First-principles data

B1 MgSe
functional: DD-r²SCANH with spin-orbit coupling
excess of the least direct gap over the band gap by DD-r2SCANH: 0.94 eV

Ag₂BeSiSe₂S₂ (Pc)
functional: DD-r²SCANH with spin-orbit coupling
excess of the least direct gap over the band gap by DD-r2SCANH: 0.00 eV

CdBeSe₂ (Pna2₁)
functional: DD-r²SCANH with spin-orbit coupling
excess of the least direct gap over the band gap by DD-r2SCANH: 0.00 eV

Ca₅V₃O₁₃ (P6̄)
functional: DD-r²SCANH
excess of the least direct gap over the band gap by DD-r2SCANH: 0.02 eV

Hg₂(HF)(OH)₂F₂ (P2₁)
functional: DD-r²SCANH with spin-orbit coupling
excess of the least direct gap over the band gap by DD-r2SCANH: 0.00 eV

Ag3AsS3 (R3c)
functional: DD-r²SCANH with spin-orbit coupling
excess of the least direct gap over the band gap by DD-r2SCANH: 0.59 eV

LuBi₃O₆ (R3̄)
functional: DD-r²SCANH with spin-orbit coupling
excess of the least direct gap over the band gap by DD-r2SCANH: 0.11 eV

Na₂ZnSiO₄ (Pc)
functional: DD-r²SCANH with spin-orbit coupling
excess of the least direct gap over the band gap by DD-r2SCANH: 0.20 eV

V2W2O11 (R-3m)
functional: DD-r²SCANH with spin-orbit coupling
excess of the least direct gap over the band gap by DD-r2SCANH: 0.01 eV

hexagonal Ga₂S₃
functional: DD-r²SCANH with spin-orbit coupling
excess of the least direct gap over the band gap by DD-r2SCANH: 0.00 eV

wakefieldite (YVO₄)
functional: DD-r²SCANH with spin-orbit coupling
excess of the least direct gap over the band gap by DD-r2SCANH: 0.00 eV

AgCu₂TaSe₄ (P4̄2m)
functional: DD-r²SCANH with spin-orbit coupling
excess of the least direct gap over the band gap by DD-r2SCANH: 0.62 eV

Tl₂Ga₂Se₃S (Fmm2)
functional: DD-r²SCANH with spin-orbit coupling
excess of the least direct gap over the band gap by DD-r2SCANH: 0.00 eV

KAcTe₂ (R3̄m)
functional: DD-r²SCANH with spin-orbit coupling
excess of the least direct gap over the band gap by DD-r2SCANH: 0.47 eV

Bi2Ti4O11 (C2/c)
functional: DD-r²SCANH with spin-orbit coupling
excess of the least direct gap over the band gap by DD-r2SCANH: 0.38 eV

Cs₂NiTe₂ (Cmmm)
functional: DD-r²SCANH with spin-orbit coupling
excess of the least direct gap over the band gap by DD-r2SCANH: 0.72 eV

RuTeSe (Pmn2₁)
functional: DD-r²SCANH with spin-orbit coupling
excess of the least direct gap over the band gap by DD-r2SCANH: 0.39 eV

Sn₂GeO₆ (P2₁/c)
functional: DD-r²SCANH with spin-orbit coupling
excess of the least direct gap over the band gap by DD-r2SCANH: 0.00 eV

ScSbO3 (R3m)
functional: DD-r²SCANH with spin-orbit coupling
excess of the least direct gap over the band gap by DD-r2SCANH: 0.07 eV

ZnSn(BO₃)₂ (R3̄)
functional: DD-r²SCANH with spin-orbit coupling
excess of the least direct gap over the band gap by DD-r2SCANH: 0.42 eV

Ga₂Al₄O₉ (P3̄c1)
functional: DD-r²SCANH with spin-orbit coupling
excess of the least direct gap over the band gap by DD-r2SCANH: 0.04 eV

Al₃AsP₂ (Cmc2₁)
functional: DD-r²SCANH with spin-orbit coupling
excess of the least direct gap over the band gap by DD-r2SCANH: 0.29 eV

MgAl₂SiC₃ (Pmn2₁)
functional: DD-r²SCANH
excess of the least direct gap over the band gap by DD-r2SCANH: 0.08 eV

YV7O19 (P63mc)
functional: DD-r²SCANH with spin-orbit coupling
excess of the least direct gap over the band gap by DD-r2SCANH: 0.00 eV